InAl₃P₄ (space group No. 215), vanadium substitutional on In, chemically ordered alloy / DFT (r2SCAN) / QTAIM charge of the V atom with the defect in the +1 charge state: 1.38 e / QTAIM charge of the V atom with the defect in the 0 charge state: 1.32 e / QTAIM charge of the V atom with the defect in the -1 charge state: 1.19 e
As₂Se₃ (space group No. 12), vanadium substitutional on As, 4i Wyckoff site, 6 Se neighbours, mean distance 2.68 Å / r²SCAN+rVV10 / QTAIM charge of the V atom with the defect in the +1 charge state: 1.43 e / QTAIM charge of the V atom with the defect in the 0 charge state: 1.39 e / QTAIM charge of the V atom with the defect in the -1 charge state: 1.23 e / QTAIM charge of the V atom with the defect in the -2 charge state: 1.31 e / QTAIM charge of the V atom with the defect in the -3 charge state: 1.21 e